clean (110) surface of tungsten, reaction Hf(NMe2)4 → Hf(NMe2)3* + NMe2* (Hf(NMe2)4 = tetrakis(dimethylamido)hafnium) at a full inhibitor layer of phenylphosphonic acid (bound by PhPO3H2 → PC6H6O3* + ½ H2; 2.0 per nm²), surface cell area 1.48 nm², p = 10 Pa by transition-state theory on optB88-vdW//r²SCAN+rVV10 (remark: not checked against measurements; from a constrained structure, not a true saddle; with estimated vibrations) -> log10 of the rate constant from the adsorbed state in s⁻¹ at 250 °C -15.5